{"formula": "Hf1 Mo4 Zr1", "sg": "F-43m, No. 216", "case": "neutral vacant Zr site (VZr), 24 atoms/cell", "xc": "DFT (PBEsol)", "D(E) averaged from about 0.4 eV below to about 0.4 eV above EF [states/eV per atom]": 0.789}